DFT results

[r²SCAN shifted to the HSE06 gap] Cu3PSe2S2 (Pmn21): n_a(589 nm) = 3.29, n_b(589 nm) = 3.67, c-axis refractive index at 589 nm = 3.55
[r²SCAN+rVV10 shifted to the HSE06 gap] Ba3BeZr6Cl18 (R-3c): n(E ⊥ c) at 589 nm = 2.41, c-axis refractive index at 589 nm = 2.44
[r²SCAN shifted to the HSE06 gap] α-NiS: n(E ⊥ c) at 589 nm = 4.09, c-axis refractive index at 589 nm = 4.19
[r²SCAN shifted to the HSE06 gap] Bi₃AlO₆ (bismuth aluminum oxide) (Cmc2₁): n_a(589 nm) = 2.42, n_b(589 nm) = 2.39, c-axis refractive index at 589 nm = 2.42
[r²SCAN+rVV10 shifted to the HSE06 gap] (NH₄)(N₃O₄) (P2₁/c): n_b(589 nm) = 1.56, refractive index (589 nm, 25° from c) = 1.79, RI at 589 nm (vibration direction 15° from a) = 1.97
[r²SCAN+rVV10 shifted to the HSE06 gap] KPbSbBr₆ (P3̄1c): n(E ⊥ c) at 589 nm = 2.22, c-axis refractive index at 589 nm = 2.19
[r²SCAN+rVV10 shifted to the HSE06 gap] GaICl (C2/m): refractive index (589 nm, 52° from c) = 1.98, n_b(589 nm) = 2.23, RI at 589 nm (vibration direction 35° from a) = 2.24
[r²SCAN+rVV10 shifted to the HSE06 gap] C₁₆H₁₂BrN (C2): RI at 589 nm (vibration direction 12° from a) = 1.75, refractive index (589 nm, 22° from c) = 1.87, n_b(589 nm) = 1.95
[r²SCAN+U+rVV10 shifted to the HSE06 gap] KHgCoCl₅ (potassium mercury cobalt chloride) (C2/c): refractive index at 589 nm normal to the bc plane = 1.84, n_b(589 nm) = 1.88, c-axis refractive index at 589 nm = 1.93
[r²SCAN shifted to the HSE06 gap] RbRuTeO₆ (P312): n(E ⊥ c) at 589 nm = 2.27, c-axis refractive index at 589 nm = 1.92
[r²SCAN+U shifted to the HSE06 gap] Mn₂VO₄ (manganese vanadium oxide) (P1): RI at 589 nm (vibration direction 44° from a) = 1.95, refractive index (589 nm, 26° from c) = 2.10, RI at 589 nm (vibration direction 46° from a) = 2.16
[r²SCAN+U shifted to the HSE06 gap] Li₅Cr₂V₃O₁₀ (lithium chromium vanadium oxide) (P1̄): refractive index (589 nm, 13° from c) = 2.12, RI at 589 nm (vibration direction 49° from a) = 2.15, real part of the refractive index at 589 nm with the electric field 38° off the b axis = 2.24